Calculated properties

With LAK on r2SCAN geometries, we obtain for an O atom (bonded to 1 In and 2 Zn at 1.90 to 2.08 Å) in amorphous multicomponent oxide with In, Ga and Zn cations in a mole ratio of 2:1:3 (undefected host, quenched structure no. 6) (remark: such values missed their lab check; a learned potential made the glass; the sign means little, as η is near 1) a ¹⁷O quadrupole coupling constant (C_Q) of 2.92 MHz.
With LAK on r2SCAN geometries, we obtain for an O atom (bonded to 2 In and 1 Zn; 2.82 Å from the defect) at an O vacancy (charge +2; the missing O was bonded to 3 In; nearest metals In at 2.2 Å, In at 2.5 Å, In at 3.1 Å, Ga at 3.5 Å and In at 3.5 Å) in amorphous multicomponent oxide with In, Ga and Zn cations in a mole ratio of 3:1:1 (remark: such values missed their lab check; a learned potential made the glass) a ¹⁷O quadrupole coupling constant (C_Q) of -5.38 MHz.
With LAK on r2SCAN geometries, we obtain for an O atom (bonded to 2 In and 2 Zn at 1.93 to 2.19 Å) in amorphous multicomponent oxide with In, Ga and Zn cations in a mole ratio of 5:1:6 (undefected host, quenched structure no. 6) (remark: such values missed their lab check; a learned potential made the glass) a ¹⁷O quadrupole coupling constant (C_Q) of 1.41 MHz.
Calculations on an O atom (bonded to 3 In; to 4 In without the defect; 2.60 Å from the defect) at two interstitial H from a split H2 (charge 0; as one H on metal and a hydroxyl; the metals nearest to either H are In at 1.7 Å, In at 2.7 Å, In at 2.8 Å, In at 2.9 Å and In at 3.2 Å) in amorphous In₂O₃ with HSE06 on r2SCAN geometries (remark: such values missed their lab check; a learned potential made the glass; includes a lasting rearrangement of the glass) yield a ¹⁷O quadrupole coupling constant (C_Q) of -3.31 MHz.
With HSE06 on r2SCAN geometries, we obtain for an O atom (bonded to 4 In; 3.24 Å from the defect) at an O vacancy (charge +2; the missing O was bonded to 2 In and 2 Zn; nearest metals Zn at 2.4 Å, In at 2.5 Å, Zn at 2.7 Å, In at 2.8 Å and Zn at 2.9 Å) in amorphous oxide of In and Zn in the atomic ratio 1:1 (remark: such values missed their lab check; a learned potential made the glass) a ¹⁷O quadrupole coupling constant (C_Q) of -1.81 MHz.
Calculations on an O atom (neighbours In at 2.17 Å (which has 5 O), In at 2.20 Å (5 O), In at 2.29 Å (5 O), In at 2.45 Å (5 O); 2.4 Å from the defect) at an O vacancy (charge +2; the missing O was bonded to 3 In; nearest metals In at 2.5 Å, In at 2.6 Å, In at 2.6 Å, In at 3.4 Å and In at 3.4 Å) in amorphous oxide of In and Zn in the atomic ratio 5:1 with r²SCAN (remark: such values missed their lab check; a learned potential made the glass) yield a ¹⁷O quadrupole coupling constant (C_Q) of 2.59 MHz and an EFG asymmetry parameter η of 0.54.
With HSE06 on r2SCAN geometries, we obtain for an O atom (bonded to 2 Ga and 1 Zn; 2.42 Å from the defect) at interstitial H (charge -1; as H on metal; nearest metals Zn at 1.6 Å, Ga at 2.1 Å, Ga at 2.4 Å, Zn at 3.0 Å and Zn at 3.1 Å) in amorphous oxide of Ga and Zn in the atomic ratio 1:1 (remark: such values missed their lab check; a learned potential made the glass; usually not the lowest form at this charge) a ¹⁷O quadrupole coupling constant (C_Q) of -4.65 MHz.
Calculations on an O atom (of a hydroxyl; neighbours Ga at 1.83 Å (which has 4 O), In at 2.15 Å (6 O); H at 1.043 Å; 1.04 Å from the defect) at interstitial H (charge -1; as a hydroxyl; nearest metals Ga at 2.4 Å, Ga at 2.5 Å, In at 2.6 Å, Ga at 2.8 Å and In at 3.2 Å) in amorphous multicomponent oxide with In, Ga and Zn cations in a mole ratio of 2:3:1 with r²SCAN (remark: such values missed their lab check; a learned potential made the glass; the structure isn't a minimum in HSE06; metals trap two of the electrons, and in HSE06 such forms are almost never as stable as charge +1) yield a ¹⁷O quadrupole coupling constant (C_Q) of 6.50 MHz and an EFG asymmetry parameter η of 0.24.
With HSE06 on r2SCAN geometries, we obtain for an O atom (bonded to 1 In, 1 Ga and 1 Zn; 3.78 Å from the defect) at an O vacancy (charge 0; the missing O was bonded to 1 In, 1 Ga and 1 Zn; nearest metals Zn at 2.1 Å, In at 2.3 Å, Ga at 2.5 Å, Ga at 2.6 Å and Zn at 3.2 Å) in amorphous multicomponent oxide with In, Ga and Zn cations in a mole ratio of 3:2:1 (remark: such values missed their lab check; a learned potential made the glass) a ¹⁷O quadrupole coupling constant (C_Q) of 5.23 MHz.
Calculations on an O atom (bonded to 1 In and 3 Zn at 1.88 to 2.14 Å) in amorphous oxide of In and Zn in the atomic ratio 1:3 (undefected host, quenched structure no. 5) with r2SCAN with semicore states (remark: such values missed their lab check; a learned potential made the glass) yield a ¹⁷O quadrupole coupling constant (C_Q) of -2.70 MHz.
Calculations on an O atom (bonded to 2 Ga and 2 Zn; 3.52 Å from the defect) at interstitial H (charge -1; as a hydroxyl; nearest metals Ga at 2.4 Å, Ga at 2.5 Å, Ga at 2.6 Å, Ga at 2.6 Å and Ga at 2.9 Å) in amorphous oxide of Ga and Zn in the atomic ratio 5:1 with r²SCAN (remark: such values missed their lab check; a learned potential made the glass; metals trap two of the electrons; includes a lasting rearrangement of the glass) yield a ¹⁷O quadrupole coupling constant (C_Q) of 2.57 MHz and an EFG asymmetry parameter η of 0.89.
Calculations on an O atom (bonded to 3 Ga; 3.32 Å from the defect) at interstitial H (charge -1; as a hydroxyl; nearest metals Ga at 2.3 Å, Zn at 2.5 Å, Ga at 2.7 Å, Zn at 2.8 Å and Ga at 2.9 Å) in amorphous Ga-Zn oxide (Ga:Zn = 2:1) with HSE06 on r2SCAN geometries (remark: such values missed their lab check; a learned potential made the glass; metals trap two of the electrons) yield a ¹⁷O quadrupole coupling constant (C_Q) of 5.84 MHz.
With LAK on r2SCAN geometries, we obtain for an O atom (bonded to 2 In and 1 Ga; to 3 In and 1 Ga without the defect; 2.66 Å from the defect) at an O vacancy with one H 3.6 Å away (charge -1; as H on metal; the missing O was bonded to 2 In, 1 Ga and 1 Zn; the metals nearest to the vacant site are Zn at 1.8 Å, In at 1.8 Å, Zn at 2.5 Å, In at 2.7 Å and In at 3.5 Å) in amorphous In-Ga-Zn oxide (In:Ga:Zn = 4:1:1) (remark: such values missed their lab check; a learned potential made the glass; it may ionize in a larger cell; metals trap two of the electrons, and in HSE06 such forms are almost never as stable as charge +1) a ¹⁷O quadrupole coupling constant (C_Q) of 3.40 MHz.
With LAK on r2SCAN geometries, we obtain for an O atom (bonded to 2 In and 2 Zn at 1.96 to 2.21 Å) in amorphous oxide of In and Zn in the atomic ratio 1:2 (undefected host, quenched structure no. 3) (remark: such values missed their lab check; a learned potential made the glass) a ¹⁷O quadrupole coupling constant (C_Q) of 2.04 MHz.
With HSE06 on r2SCAN geometries, we obtain for an O atom (bonded to 3 Ga; 2.68 Å from the defect) at an O vacancy holding one H (charge -1; as H on metal; the missing O was bonded to 1 Ga and 3 Zn; nearest metals Zn at 1.8 Å, Zn at 1.9 Å, Zn at 1.9 Å, Ga at 2.3 Å and Zn at 3.2 Å) in amorphous oxide of Ga and Zn in the atomic ratio 1:2 (remark: such values missed their lab check; a learned potential made the glass; metals trap two of the electrons, and in HSE06 such forms are almost never as stable as charge +1) a ¹⁷O quadrupole coupling constant (C_Q) of 5.88 MHz.
With r2SCAN with semicore states, we obtain for an O atom (bonded to 1 In and 3 Zn at 1.90 to 2.07 Å) in amorphous multicomponent oxide with In, Ga and Zn cations in a mole ratio of 1:3:6 (undefected host, quenched structure no. 7) (remark: such values missed their lab check; a learned potential made the glass) a ¹⁷O quadrupole coupling constant (C_Q) of -1.27 MHz.
With HSE06 on r2SCAN geometries, we obtain for an O atom (bonded to 1 In and 2 Ga; 3.43 Å from the defect) at interstitial H (charge -1; as a hydroxyl; nearest metals Ga at 2.6 Å, In at 2.6 Å, In at 2.6 Å, Ga at 3.1 Å and In at 3.2 Å) in amorphous oxide of In and Ga in the atomic ratio 1:1 (remark: such values missed their lab check; a learned potential made the glass; it may ionize in a larger cell; metals trap two of the electrons, and in HSE06 such forms are almost never as stable as charge +1; includes a lasting rearrangement of the glass) a ¹⁷O quadrupole coupling constant (C_Q) of 5.84 MHz.
With LAK on r2SCAN geometries, we obtain for an O atom (bonded to 3 In and 1 Ga; 3.68 Å from the defect) at interstitial H (charge -1; as a hydroxyl; nearest metals In at 2.5 Å, In at 2.7 Å, In at 2.8 Å, Ga at 2.8 Å and Ga at 2.9 Å) in amorphous multicomponent oxide with In, Ga and Zn cations in a mole ratio of 10:1:1 (remark: such values missed their lab check; a learned potential made the glass; it may ionize in a larger cell; metals trap two of the electrons, and in HSE06 such forms are almost never as stable as charge +1) a ¹⁷O quadrupole coupling constant (C_Q) of 2.86 MHz.
Calculations on an O atom (bonded to 1 In and 3 Zn; 2.06 Å from the defect) at interstitial H (charge +1; as a hydroxyl; nearest metals Zn at 2.4 Å, Zn at 2.5 Å, Zn at 2.5 Å, In at 2.6 Å and In at 2.7 Å) in amorphous multicomponent oxide with In, Ga and Zn cations in a mole ratio of 5:1:3 with HSE06 on r2SCAN geometries (remark: such values missed their lab check; a learned potential made the glass; the structure isn't a minimum in HSE06; includes a lasting rearrangement of the glass) yield a ¹⁷O quadrupole coupling constant (C_Q) of 2.75 MHz.
Calculations on an O atom (bonded to 3 In and 1 Ga; 3.56 Å from the defect) at an O vacancy with one H 2.6 Å away (charge -1; as H on metal; the missing O was bonded to 3 In; the metals nearest to the vacant site are In at 1.7 Å, In at 1.8 Å, In at 2.3 Å, In at 3.1 Å and Ga at 3.4 Å) in amorphous In-Ga-Zn oxide (In:Ga:Zn = 2:1:1) with HSE06 on r2SCAN geometries (remark: such values missed their lab check; a learned potential made the glass; it may ionize in a larger cell; metals trap two of the electrons, and in HSE06 such forms are almost never as stable as charge +1) yield a ¹⁷O quadrupole coupling constant (C_Q) of 1.97 MHz.
With r²SCAN, we obtain for an O atom (bonded to 3 In and 1 Zn; 2.71 Å from the defect) at interstitial H (charge +1; as a hydroxyl; nearest metals Zn at 2.4 Å, Zn at 2.5 Å, Zn at 2.5 Å, In at 2.8 Å and Zn at 2.9 Å) in amorphous In-Zn oxide (In:Zn = 2:1) (remark: such values missed their lab check; a learned potential made the glass) a ¹⁷O quadrupole coupling constant (C_Q) of 2.84 MHz and an EFG asymmetry parameter η of 0.68.
Calculations on an O atom (bonded to 3 Ga; 2.64 Å from the defect) at an O vacancy holding two H (charge +2; as one H on metal and a hydroxyl; the missing O was bonded to 3 Ga; nearest metals Ga at 1.7 Å, Ga at 2.1 Å, Ga at 2.9 Å, Ga at 3.3 Å and Ga at 3.4 Å) in amorphous Ga2O3 with HSE06 on r2SCAN geometries (remark: such values missed their lab check; a learned potential made the glass) yield a ¹⁷O quadrupole coupling constant (C_Q) of 5.64 MHz.
With r2SCAN with semicore states, we obtain for an O atom (bonded to 4 Zn at 1.91 to 2.22 Å) in amorphous oxide of In and Zn in the atomic ratio 1:5 (undefected host, quenched structure no. 3) (remark: such values missed their lab check; a learned potential made the glass) a ¹⁷O quadrupole coupling constant (C_Q) of 2.23 MHz.
With HSE06 on r2SCAN geometries, we obtain for an O atom (bonded to 1 In and 2 Ga; 3.60 Å from the defect) at interstitial H (charge -1; as H on metal; nearest metals Ga at 1.6 Å, Ga at 1.8 Å, Ga at 2.9 Å, Ga at 3.1 Å and In at 3.2 Å) in amorphous In-Ga oxide (In:Ga = 1:2) (remark: such values missed their lab check; a learned potential made the glass; usually not the lowest form at this charge; includes a lasting rearrangement of the glass) a ¹⁷O quadrupole coupling constant (C_Q) of 5.52 MHz.